Simulation summary

With TM, we obtain for Ba$_{3}$GeO$_{5}$ [P-43m, cubic] (remark: doubtful) a reciprocal of the direction-averaged inverse hole effective mass of 1.077 mₑ.
Calculations on V2Nb2MoWP6 [R3] with PBEsol yield a c$_{33}$ of 436.5 GPa, a c$_{44}$ of 198.4 GPa, a highest Γ-point phonon frequency of the simulation cell of 446.0 cm-1, a VNbMoP$_{3}$–VNbWP$_{3}$ mixing energy (R3 endmembers as reference) of -0.349 meV per atom, a Hill-averaged Poisson ratio of 0.239 and a longitudinal acoustic velocity (polycrystalline average) of 7.262 km/s.